With M08-HX, we obtain for SbIn₃S₄Te₂ [Cm] a calculated electronic band gap of 4.45 eV.